- Pb6Te3SeS2 [Pmmm]: GAM (remark: doubtful) electron band mass 0.19 mₑ
- LiH4AsCO3 [P21/c]: r²SCAN+D3(BJ) electron band mass 0.55 mₑ
- Ba2Hf2ZrO8 [C2/m]: OFR2 electron band mass 1.34 mₑ
- CsCNSe [Pnma]: r²SCAN electron band mass 0.89 mₑ
- FrRb2TaTe4 [I-42m]: r²SCAN+SOC electron band mass 0.89 mₑ
- HHgOF [Pmn21]: SCAN electron band mass 0.33 mₑ
- BeHg3S4 [I-42m]: GGA-PBEsol electron band mass 0.07 mₑ
- Ga2CrAlO6 [R3]: r²SCAN (remark: doubtful) electron band mass 0.41 mₑ
- SnZn3S4 [P-43m]: r²SCAN electron band mass 0.39 mₑ
- In2Se5 [I4/m]: HSE06 electron band mass 0.21 mₑ
- Y2BiSbO8 [Cmmm]: r²SCAN+rVV10 electron band mass 0.32 mₑ
- PbN3Br [P21/m]: TM electron band mass 1.07 mₑ